AlInO3 in R3c, #161 | MACE-MPA-0 (machine-learned potential) | average volume per atom 10.6 Å^3/atom